Sn2Te2Se (space group R-3m)
functional: r²SCAN
density: 6.15 g/cm³
cohesive energy E$_c$: 2.99 eV/atom
electronic DOS g(E$_F$): 0.436 per eV per atom

V2Re (space group I4/mmm), (211) surface
functional: r²SCAN
surface energy γ: 3.68 J/m²

CaSb$_2$O$_4$ (space group P2$_1$/m, No. 11)
functional: r²SCAN
density: 4.82 g/cm³

α-GeS
functional: r²SCAN
density: 4.02 g/cm³
energy relative to competing phases: 53 meV/atom
cohesive energy E$_c$: 3.67 eV/atom
measured: density = 4.24 g/cm³ (orthorhombic), cohesive energy = 715 kJ/mol (heats of formation)

δ′-LiAl3 (space group Pm-3m), (111) surface
functional: r²SCAN
work function φ: 3.99 eV

CaNdNiTaO$_6$ (space group P2$_1$, No. 4)
functional: r²SCAN+U
remark: 4f moments left out
maximum atomic magnetic moment μ$_{max}$: 1.71 Bohr magnetons
saturation magnetisation μ_0M_s: 0.00 T
FM stabilisation energy against the most favourable competing order: -5 meV per magnetic atom

BeGeAsP (space group Cc, No. 9)
functional: G0W0 from r²SCAN (with r²SCAN's spin-orbit coupling added)
calculated minimum direct band gap (G0W0+SOC): 1.88 eV
calculated G₀W₀+SOC gap difference E$_g$(direct) − E$_g$(fundamental): 0.34 eV

(100) SnTa$_2$O$_6$ surface (space group C2/c, No. 15)
functional: r²SCAN
VBM depth below vacuum: 5.40 eV

CsGaF3 (space group Fm-3m), (111) surface
functional: r²SCAN+rVV10
surface energy γ: 0.25 J/m²

Ba3Ge2S2 (space group P2/c), (32-1) surface
functional: r²SCAN
surface energy γ: 0.45 J/m²

Tb$_4$Zr$_2$N$_5$ (space group P3m1, No. 156)
functional: r²SCAN
formation energy: -1.76 eV/atom

(01$\bar{1}$2) Zr$_8$Ru$_2$N$_5$ surface (space group P$\bar{3}$m1, No. 164)
functional: r²SCAN
surface energy γ: 1.80 J/m²